DFT results

Mn5Al3 (Im-3m) was studied in HSE06, where its formation energy from the elements equals -0.05 eV atom⁻¹.
hexagonal MgSnS2 (P63mc) was studied in LDA, where its calculated direct band gap equals 1.716 eV.
Within PBEsol, BaIr2As2 (I4/mmm) is found to have an elastic modulus C33 of 108.3 GPa, an elastic modulus C44 of 28.59 GPa, a direction-averaged Drude plasma frequency of 4.155 eV, a ħω_p,ab of 4.008 eV, a Drude plasma energy ħω_p along the c axis of 4.434 eV and an orientation-averaged ρλ product of 14.79 10⁻¹⁶ Ω m².
Within PET-OMat-S (machine-learned potential), Ta5As2P3 (P-6m2) is found to have a compression modulus of 186 GPa.
ZnSb2S (R3m) was studied in PBEsol+D3, where its lowest zone-center optical phonon frequency (negative if imaginary) equals 28.99 cm-1.
rhombohedral ScZrPSe (R3m) was studied in rev-vdW-DF2, where its calculated band gap equals 0.00 eV.
Within PBEsol, V3Nb5 (P4/mmm) is found to have a mean density of states in a window of roughly ±0.2 eV centred on E_F of 1.620 states/eV per atom.
Within rev-vdW-DF2, Y3Zr (Pm-3m) is found to have a mean density of states in a window of roughly ±0.2 eV centred on E_F of 1.345 states/eV per atom and an average band velocity magnitude at E_F of 2.978 10⁵ m/s.
cubic BaGa2O4 (Fd-3m) was studied in LMBJ, where its electron band mass equals 0.41 m₀.
Within SevenNet-l3i5 (machine-learned potential), orthorhombic Y2NiZn (Amm2) is found to have a modulus of rigidity (Hill average) of 14.50 GPa, a Hill-averaged Young's modulus of 40.47 GPa, an isotropic Poisson ratio (VRH) of 0.395, a longitudinal wave speed c_L in a polycrystal of 3.860 km s⁻¹, an isotropic aggregate V_S of 1.605 km s⁻¹ and a Debye temperature from elastic constants of 192.2 K.
Within N12-SX, WMoS4 (P-6m2) (+4.5% biaxial strain in the (0001) plane, other dimensions held) is found to have a calculated direct band gap of 1.415 eV. Experimentally, unstrained Mo0.5W0.5S2 (alloy, P63/mmc) has a smallest direct gap of 1.86 eV (300 K, A exciton transition energy, exciton binding not added).
Y3SiC (Pm-3m) (on the lattice of Sc3SiC) was studied in LDA, where its mean density of states in a window of roughly ±0.2 eV centred on E_F equals 0.319 states/eV per atom.
Within WC, monoclinic Ca3NbO4 (P2/c) (remark: doubtful: it includes the strain energy of another functional's geometry) is found to have a formation energy from the elements of -2.77 eV atom⁻¹.
triclinic ZnGa2S2Te2 (P1) was studied in LDA (remark: doubtful), where its electron band mass equals 0.15 m₀.
Lu3Se2SF3 (R32) was studied in r2SCAN, where its density ρ equals 8.441 g/cm3, its nearest-neighbor distance averaged over all atoms equals 2.465 Å, its unit cell dimension a equals 6.730 Å, its lattice constant c equals 11.62 Å and its average Lu-site bond length (3 nearest neighbors) equals 2.243 Å.
tetragonal Sr2La4Pd3Pt3 (I4/mmm) was studied in HSEsol, where its calculated band gap equals 0.00 eV.